trigonal Ga4P3N (P3m1, #156) / DFT (PBE) / ρ_calc 4.319 g cm⁻³ / average distance from each atom to its closest neighbor 2.226 Å / lattice constant a 3.737 Å / unit-cell edge length c 12.27 Å / average nearest-neighbor distance around N (CN = 4) 2.159 Å / average nearest-neighbor distance around P (CN = 4) 2.341 Å
rhombohedral TlLuAsCl (R3m, #160) / HSE06@PBE / calculated E_g (direct) 3.087 eV
rhombohedral ZnCdSeTe (R3m, #160), gallium atom occupying a zinc lattice site, 1 in 7 / DFT (LDA) (remark: doubtful: the moment doesn't fit the electron count, so bands are partly filled on this k-mesh) / total spin moment m_s of the cell 0.556 μB / largest single-site spin moment (m_max) 0.098 μB
orthorhombic HfTiO4 (hafnium titanate) (P21212, #18), (010) surface plane, 7.6 Å film / PET-OMAD-S+D3(BJ) (machine-learned potential) / surface energy per unit area 1.79 J/m^2